* orthorhombic Pd₃Te₂ (Cmcm, No. 63): PBEsol D(E) averaged from about 0.2 eV below to about 0.2 eV above E_F 0.558 states/eV per atom
* tetragonal Rh₄Zn₃Bi (I4/mmm, No. 139): LDA (VWN) D(E) averaged from about 0.2 eV below to about 0.2 eV above E_F 0.260 states/eV per atom
* monoclinic La₄SbP₂Te (P2/m, No. 10): r²SCAN+SOC D(E) averaged from about 0.2 eV below to about 0.2 eV above E_F 0.322 states/eV per atom
* tetragonal LaIrFeB₂ (I-4m2, No. 119), cell parameters taken from ScIrFeB₂: PBEsol D(E) averaged from about 0.2 eV below to about 0.2 eV above E_F 0.563 states/eV per atom
* TiVO4 (I-4m2), -0.75% biaxial strain in the (001) plane: LAK D(E) averaged from about 0.2 eV below to about 0.2 eV above E_F 0.555 states/eV per atom, spin polarization near the Fermi level 100 %, largest on-site spin moment 1.057 Bohr magnetons
* tetragonal WRu₈ (I4/mmm, No. 139), +4.5% [001]/[110] shear strain: r²SCAN-L D(E) averaged from about 0.2 eV below to about 0.2 eV above E_F 1.123 states/eV per atom
* tetragonal WFe₃Si₂ (P4/mmm, No. 123), at 3 gigapascals: vdW-DF2 D(E) averaged from about 0.2 eV below to about 0.2 eV above E_F 0.471 states/eV per atom
* Pd2Cd (P63/mmc): LDA D(E) averaged from about 0.2 eV below to about 0.2 eV above E_F 0.353 states/eV per atom
* hexagonal Ti₄Ni₃ (P6/mmm, No. 191): PBEsol D(E) averaged from about 0.2 eV below to about 0.2 eV above E_F 0.990 states/eV per atom, Hill-averaged shear modulus G_H 84.93 GPa, Hill-averaged Young's modulus 218.3 GPa, C11 326.4 GPa, C12 102.5 GPa, C13 97.66 GPa
* trigonal Ti₃Mo₃C₄ (P3m1, No. 156): LDA D(E) averaged from about 0.2 eV below to about 0.2 eV above E_F 0.735 states/eV per atom
* tetragonal Ti₂Rh (I4/mmm, No. 139): MS-PBEl D(E) averaged from about 0.2 eV below to about 0.2 eV above E_F 0.431 states/eV per atom, average Fermi velocity 4.268 10⁵ m/s
* Cs2RhCl2Br4 (I4/mmm): r²SCAN D(E) averaged from about 0.2 eV below to about 0.2 eV above E_F 0.727 states/eV per atom, spin polarization near the Fermi level -82.23 %, largest on-site spin moment 0.504 Bohr magnetons
* hexagonal Ni₂Ge (dinickel germanide) (P-62m, No. 189), +2% biaxial (0001) strain at constant perpendicular cell length: PBEsol D(E) averaged from about 0.2 eV below to about 0.2 eV above E_F 0.460 states/eV per atom, E_strain 12.61 meV/atom, ⟨σ_∥⟩ (tension positive) 8.536 GPa
* tetragonal TiMo₂Al₂ (P4/mbm, No. 127): HSEsol D(E) averaged from about 0.2 eV below to about 0.2 eV above E_F 0.154 states/eV per atom
* rhombohedral FeMn (R-3m, No. 166): LDA (remark: not the ground state; doubtful) D(E) averaged from about 0.2 eV below to about 0.2 eV above E_F 1.675 states/eV per atom, average Fermi velocity 3.097 10⁵ m/s
* monoclinic In₃Pt₂Ga₄ (C2/m, No. 12), cell parameters taken from Mg₃Pt₂Ga₄: WC D(E) averaged from about 0.2 eV below to about 0.2 eV above E_F 0.416 states/eV per atom
* tetragonal W₃Ir₂Ni (P4/mmm, No. 123): HSE03 D(E) averaged from about 0.2 eV below to about 0.2 eV above E_F 0.482 states/eV per atom, Hill-averaged shear modulus G_H 177.9 GPa, Hill-averaged Young's modulus 453.5 GPa, C11 686.1 GPa, C12 110.2 GPa, C13 225.5 GPa
* tetragonal Cu₂In₂O₂SSe (P4mm, No. 99), cell parameters taken from Cu₂Bi₂O₂SSe: r²SCAN+D3(BJ) D(E) averaged from about 0.2 eV below to about 0.2 eV above E_F 0.249 states/eV per atom
* orthorhombic RuNiCu (Imm2, No. 44), at 5 gigapascals: r²SCAN D(E) averaged from about 0.2 eV below to about 0.2 eV above E_F 1.348 states/eV per atom, average Fermi velocity 2.175 10⁵ m/s
* infinite-layer YNiO2 (P4/mmm): HSE06 D(E) averaged from about 0.2 eV below to about 0.2 eV above E_F 0.074 states/eV per atom, spin polarization near the Fermi level 40.35 %
* tetragonal CrPt₆Sn (P4/mmm, No. 123), cell parameters taken from CrRh₆Sn: BLYP+SOC D(E) averaged from about 0.2 eV below to about 0.2 eV above E_F 0.857 states/eV per atom, largest on-site spin moment 2.515 Bohr magnetons, largest single-atom μ_orb (magnitude) 0.142 Bohr magnetons
* TiCoGe (P-62m): TM D(E) averaged from about 0.2 eV below to about 0.2 eV above E_F 0.704 states/eV per atom, spin polarization near the Fermi level 16.86 %, largest on-site spin moment 0.289 Bohr magnetons
* B4N3Sb (Amm2), on the lattice of B4N3As: r²SCAN D(E) averaged from about 0.2 eV below to about 0.2 eV above E_F 0.085 states/eV per atom
* NbO (Pm-3m): WC D(E) averaged from about 0.2 eV below to about 0.2 eV above E_F 0.373 states/eV per atom